Calculations on amorphous W39Si23N38 with one added Y atom (relaxed from the largest voids, mean over sites) with RPBE on r²SCAN geometries (remark: not checked against measurements; a learned potential made the glass; an estimate, as the glass settled further at some sites; the glass settled further at some sites) yield an E_sol (ref. bulk Y) of -2.07 eV.
With HSE06 hybrid DFT, we obtain for B on C's site next to Cl on C's site in 4H-SiC (P63mc) (4H polytype, charge +1, spin 1/2, on the hexagonal site of C and the quasi-cubic site of C, about Cs symmetry, nucleus: Cl with 4 Si at 2.24 to 2.49 Å, part of the defect, 2.49 Å from the atom with the most spin) a CQ(³⁵Cl) of 12.1 MHz, a quadrupole asymmetry parameter of 0.41, an integrated spin magnetization in the atom's Voronoi volume of 0.016 electrons, a PAW-sphere s spin population of the atom of 0.005 electrons, a net p-electron spin within the atom's projector augmented-wave sphere of 0.005 electrons and a d-orbital spin population in the atom's PAW sphere of 0.002 electrons.
With HSE06 on r²SCAN geometries, we obtain for an O atom (bonded to 2 In and 1 Ga; 1.56 Å from the defect) at interstitial H (charge -1; as a hydroxyl; nearest metals Zn at 2.3 Å, In at 2.5 Å, Zn at 2.6 Å, In at 2.8 Å and In at 2.8 Å) in In-Ga-Zn oxide (amorphous, 2:1:3 metal atomic ratio) (remark: such values missed their lab check; a learned potential made the glass; it may ionize in a larger cell; metals trap two of the electrons, and in HSE06 such forms are almost never as stable as charge +1) a nuclear quadrupole coupling constant C_Q of ¹⁷O of 2.61 MHz.
Calculations on Be on In's site next to S on P's site in zinc-blende InP (F-43m) (charge 0, C3v symmetry) with HSE06 at r²SCAN's lattice yield an average Be–P bond length (3 bonds of the defect Be, 64-site supercell, single k-point) of 2.249 Å.
Calculations on the reaction O-H* + InMe3 → O-InMe2* + CH4 (first ligand exchange) on hydroxylated monoclinic ZrO2(-111), with 2.3 terminal OH, 2.3 bridging OH and 2.3 H2O per nm² (1.33 nm² cell) with ωB97M-V//r²SCAN+rVV10 (remark: not checked against measurements; other bonds change too) yield an E_ads of the unreacted molecule (negative = bound) of -1.12 eV.
With r²SCAN with a full core hole, we obtain for an O atom (neighbours Ga at 1.94 Å (which has 5 O), Zn at 1.99 Å (4 O), In at 2.15 Å (6 O)) in In-Ga-Zn oxide (amorphous, 2:3:1 metal atomic ratio) (defect-free, quenched sample 5, 1 eV broadening, energy scale calibrated to ZnO's measured peak) (remark: not checked against measurements; a learned potential made the glass) a cross section at the 1st of 3 maxima in the O K-edge NEXAFS spectrum of 0.86 Mb, an O K-edge XAS peak cross-section (peak 2 of 3) of 0.75 Mb and a σ_peak (O K-edge XAS, peak 3 of 3) of 0.75 Mb.
Calculations on the Va_{B}–N_{B} pair in hexagonal BN (at the measured lattice, charge +1, spin 1, about C2v symmetry, nucleus: B with 3 N at 1.42 to 1.44 Å, 2.5 Å from the atom with the most spin, mean of 2 alike) with r²SCAN on HSE06 geometries yield a ¹¹B quadrupolar coupling constant CQ of 3.61 MHz and an integrated spin magnetization in the atom's Voronoi volume of 0.022 electrons.
With PBEsol on HSE06 geometries, we obtain for the Li_{Zn}–Hf_{In} pair in InGaZnO4 (P2/m) (Ga and Zn ordered in rows, charge +1, spin 1/2, on the In site with 6 O at a mean 2.19 Å, about C1 symmetry, nucleus: Li with 5 O at 1.93 to 2.23 Å, part of the defect, 2.14 Å from the atom with the most spin) an isotropic hyperfine constant a(⁷Li) of -1.36 MHz, a ⁷Li dipolar hyperfine coupling T (A∥ = a_iso + 2T) of 1.11 MHz, a CQ(⁷Li) of -0.07 MHz and an integrated spin magnetization in the atom's Voronoi volume of -0.002 electrons.
With DFT (PBEsol), we obtain for the Co_{Ge} defect in diamond-cubic Ge (neutral, 1 unpaired electron) (remark: from a small supercell, whose images affect the defect strongly; the host's gap nearly or wholly closes in this functional; sensitive to a small gap between the defect's levels) an on-site force constant of Co along the softest direction of 12.6 eV/Å², a Co self-force constant in the principal direction of intermediate stiffness of 12.6 eV/Å² and a maximum principal value of the onsite force-constant tensor Φii of the cobalt atom of 13.9 eV/Å².
Calculations on Ag substituting for Al at the (112)[1-10] symmetric tilt grain boundary in θ-CuAl2 (1.21 solute atoms per nm²) with r2SCAN meta-GGA (remark: not checked against measurements; may include another fault beside the boundary; a lower structure may exist) yield a ΔE_seg, most stable site, referenced to the like site in bulk CuAl2 (negative for binding) of -0.56 eV.
With HSE06 ΔSCF on r²SCAN+rVV10 geometries, we obtain for a Cl atom (bonded to W; one of 3 alike) of intact adsorbed WCl5 on hydroxylated α-cristobalite SiO2(101) (single silanols, 4.9 OH/nm²) (coverage 0.61 per nm²) (remark: not checked against measurements; less sure, as electrons probably drifted into a level that the hole pulls down) a Cl 2p3/2 core-level shift (CLS) from the line of Cl bound to H in gas-phase HCl of -2.76 eV.
With r²SCAN-D4/SMD//B3LYP-D4 with 12 explicit outer waters, we obtain for the aqueous equilibrium [TeO(C2H4NO2)(OH)4]⁻ ⇌ [TeO2(C2H4NO2)(OH)3]²⁻ + H⁺ (ligand, in any protonation state: glycinate) (remark: the same calculation in ωB97M-V/SMD missed its lab check; the method's mean absolute error on like measurements is 2.6 log units) a pK_a at 25 °C of 7.0.
Calculations on gaseous Sc(Me-amd)3 (10 Pa in 100 Pa of N2, Me-amd: N,N'-dimethylacetamidinate) with unimolecular rate theory on ωB97M-V//PBE0-D3(BJ) (remark: this method missed its lab check on main-group rates) yield a log k upper limit (base 10, k in s⁻¹) for total one-step unimolecular decomposition at 100 °C of -20.1, a log k upper limit (base 10, k in s⁻¹) for total one-step unimolecular decomposition at 200 °C of -11.9, a log k upper limit (base 10, k in s⁻¹) for total one-step unimolecular decomposition at 300 °C of -6.6 and a log k upper limit (base 10, k in s⁻¹) for total one-step unimolecular decomposition at 400 °C of -2.8.
With harmonic transition-state theory on r²SCAN+rVV10//rev-vdW-DF2, we obtain for the dissociation of adsorbed SiCl3F into adsorbed SiCl3 and adsorbed F on the Si-terminated (021) surface of ZrSi2 (c < a < b setting) (remark: the same calculation in rev-vdW-DF2 missed its lab check on barriers; a lower path, on which other bonds change too, may exist; DFT didn't follow the whole path) a log10 of the forward rate constant in s⁻¹ at 200 °C of 4.0, a log10 of the forward rate constant in s⁻¹ at 300 °C of 5.4, a log10 of the forward rate constant in s⁻¹ at 400 °C of 6.5, a log10 of the reverse rate coefficient in s⁻¹ per surface site at 300 °C, for unit coverages of the reacting species of -3.9 and a log10 of the reactive sticking coefficient at 300 °C of -7.8.
Calculations on an In atom (bonded to 5 O; 3.80 Å from the defect) at an O vacancy holding one H (charge +1; as H on metal; the missing O was bonded to 4 In; nearest metals In at 2.3 Å, In at 2.4 Å, In at 2.5 Å, In at 2.5 Å and In at 3.0 Å) in In2O3 in the amorphous state with r2SCAN meta-GGA (remark: such values missed their lab check, which had only other elements; a learned potential made the glass) yield a ¹¹⁵In NMR quadrupolar coupling parameter C_Q of 188 MHz and a η (EFG) of 0.48.
With LAK on r²SCAN geometries, we obtain for InSb (F-43m) with Ge on 1.56% of the Sb sites (2.3×10²⁰ cm⁻³) (periodic array of neutral dopants, at the undoped r2SCAN+rVV10 lattice, no spin-orbit coupling) (remark: not checked against measurements) an rms hole–impurity matrix element times supercell volume at momentum transfer 0.42 Å⁻¹, 0.18 eV from the band edge of 46 eV Å³.
With PBEsol on r²SCAN geometries, we obtain for ruthenium impurity atoms dissolved in Ti (P6_3/mmc) (remark: the same calculation in r2SCAN missed its lab check on differences between solutes; this route is in doubt) an equilibrium activation energy for diffusion by the vacancy mechanism, relative to its most stable site of 2.65 eV.
Calculations on the polar Pca2₁ phase of HfO2 with 3.12 cat.% Si and 3.12 cat.% Ce (stress-free, one quasi-random Hf30SiCeO64 cell, single domain, axis 1 the long one and 3 along the polarization as counted from fluorite) with r²SCAN+rVV10 (remark: not checked against measurements) yield a stiffness tensor element c44 of 89 GPa, a stiffness tensor element c55 of 83 GPa and a stiffness tensor element c66 of 123 GPa.
With RPBE, we obtain for ordered Y-for-Cu substitution (1 per 16 Cu sites) in Cu (Fm-3m) (neutral Cu15Y cell of symmetry Im-3m, in tension along [110], other stresses relaxed) a true tensile stress at 6.8% strain of 2.41 GPa, a true tensile stress at 7.5% strain of 2.32 GPa and a true tensile stress at 10% strain of 1.68 GPa.
Calculations on CH3O adsorbed on Ir(111) with an O precoverage of 9.7 nm⁻² (1.03 nm² cell) with rev-vdW-DF2 (remark: this method missed its lab check on clean surfaces; the layer rearranges into a higher form than its reference, and a lower one may exist; the search may have missed a lower arrangement of the layer) yield an E_f [CH4(g)/H2O(g)/H2(g) reference] of 1.62 eV and a change in adsorption energy relative to the clean surface (positive = weaker binding) of 0.49 eV.
Calculations on a top Sc atom (originally bonded to 6 F) carrying 1 Br (the surface has 1 F fewer) on ScF3(100) (6-fold coordinated site) (1.62 nm² cell) with r²SCAN+rVV10 yield a Bader charge of the Sc atom of 2.23 e, an outward displacement Δz of the scandium atom of -0.29 Å, a shortest surface bond of the Sc atom of 2.02 Å and a residual coordination number of the Sc atom to the surface of 5.
Calculations on HfN (Fm-3m) (in tension along [111], other stresses relaxed) with r2SCAN meta-GGA yield a small-strain Young's modulus of 347 GPa.
Calculations on an As3≡Ga• dangling bond near the Al2O3/In0.5Ga0.5As(110) interface (1.2 Å into the In0.5Ga0.5As from interface 1, the upper (110) face of In0.5Ga0.5As against Al2O3, total charge -1, reaction: Ga-H + H in a bond of the channel → bare Ga + H2) with HSE06 hybrid DFT (remark: one path at one site in one model; the bonds that change differ from those named; not checked against measurements) yield an activation energy of the forward reaction of 0.91 eV.
With DD-r²SCAN, we obtain for Na on C's site in C (Fd-3m) (net spin 2 μB at charge +1 and 3 μB at charge 0, in a metastable form at charge +1) (remark: may be a broken-symmetry spin state) a (+/0) thermodynamic transition level above the valence band edge of 1.71 eV and a (+/0) thermodynamic transition level below the conduction band edge of 3.88 eV.
Calculations on the H_{i}–W_{Hf} pair in monoclinic HfO2 (P2_1/c) (charge -1, spin 1, about C1 symmetry, nucleus: O with 3 Hf at 2.07 to 2.16 Å and 1 W at 2.67 Å, 2.67 Å from the atom with the most spin) with HSE06 hybrid DFT yield a net p-electron spin within the atom's projector augmented-wave sphere of 0.030 electrons.
Calculations on the reaction of H2SO4 with Ti(OH)3–OTi(OH)3 (model compound for TiO2) that cleaves the Ti–O linkage in aqueous solution (3 further explicit waters, etchant at 1 mol/L, its parts already together, a path on which the metal first binds the new group) with r²SCAN-D4/SMD//B3LYP-D4 (remark: this method missed its lab check; includes the metal's uptake of water; the metal may hold too few waters; forms with a further bridge, which can be much lower, were left out) yield a reactant-complex free energy at 25 °C, referenced to the free reactants of -36.1 kJ/mol, a relative free energy ΔG of IM1 at 25 °C (bond still intact, new ligand other than water at the metal centre, separated reactants taken as zero) of -50.3 kJ/mol, a G_rel of the 2nd TS (H transfer, 25 °C, reference: reactants at infinite separation) of -34.9 kJ/mol, a Gibbs free energy of the second intermediate (bond intact, new non-water ligand on the metal) relative to the separated reactants at 25 °C of -35.3 kJ/mol, a Gibbs energy ΔG of the Ti–O bond-breaking transition state TS3 at 25 °C referenced to infinitely separated reactants of -13.8 kJ/mol and a Gibbs free energy of the product complex relative to the separated reactants at 25 °C of -22.1 kJ/mol.
Calculations on one V atom on free-standing monolayer 1H-MoTe2 with two Te vacancies, one in each face and as close as they can be with rev-vdW-DF2 on r²SCAN+rVV10 geometries (remark: the same calculation in r2SCAN+rVV10 missed its lab check) yield a binding energy at the most stable site, relative to the free atom (positive = bound) of 4.53 eV, a transition-state energy for penetration relative to the free atom of -3.61 eV, an energy at the most stable site relative to an adatom on the pristine sheet of -2.52 eV and a ΔETS for passing through the sheet (ref. adatom on pristine sheet) of -1.60 eV.
Calculations on the Tc_{Si} defect in β-Si3N4 (net spin 1 μB at charge -2 and 0 μB at charge -3, in a metastable form at charge -2) with HISS (remark: one charge is never the lowest (negative U); this method missed its lab check) yield a (2-/3-) thermodynamic transition level above the valence band edge of 3.93 eV and a (2-/3-) thermodynamic transition level below the conduction band edge of 2.70 eV.
With HSE06+rVV10 on r²SCAN+rVV10 geometries, we obtain for Sn single atom on defective free-standing 1H-WS2 monolayer with a seven-atom vacancy (1 W + its 6 S neighbours) (where it lands, in a periodic sheet of 74 atoms) a highest occupied level relative to vacuum on the atom side of -6.06 eV and an E_LUMO − E_vac (atom side) of -5.16 eV.
Calculations on a normal Ge-Ge bond close to the Ge(001)/GeO2 interface in model 2 (0.0 Å into the Ge from interface 1, at a site bonded to 3 Ge + 1 O) with r2SCAN meta-GGA (remark: one site in one model; shallow levels aren't counted) yield a Fermi-level-independent charge state within the band gap of Ge of 0.00 e.
With harmonic transition-state theory on rev-vdW-DF2, we obtain for Si3H8* → SiH3SiHSiH3* + H* over Ni/Si-terminated NiSi(111) carrying 1.9 dmap/nm² (1.54 nm² cell, dmap: 1-dimethylamino-2-propoxide) (remark: this method missed its lab check on clean surfaces' barriers; an adsorbed state may be short-lived; it may split as it lands; the layer has a lower arrangement that the search missed) a log10 of the forward rate constant in s⁻¹ at 200 °C of 10.1, a log10 of the forward rate constant in s⁻¹ at 300 °C of 10.3 and a log10 of the forward rate constant in s⁻¹ at 400 °C of 10.5.
With r²SCAN molecular dynamics, we obtain for one impact of a neutral 50 eV Ar atom on Si(100)-(2×1), with one H on each dimer atom (incident at 75° from the normal, on a line that passes 1.98 Å from H 1.4 Å above the top and 1.01 Å from H 1.4 Å above the top, slab at 0 K, depths below the host's highest atom, negative above it) (remark: one trajectory, not a mean) a substrate kinetic energy Ek at 0.8 fs of 0.00 eV, a substrate kinetic energy Ek at 5 fs of 0.00 eV, a substrate kinetic energy Ek at 9.2 fs of 0.01 eV, a substrate kinetic energy Ek at 13.4 fs of 0.03 eV, a substrate kinetic energy Ek at 17.6 fs of 0.07 eV and a substrate kinetic energy Ek at 21.8 fs of 0.09 eV.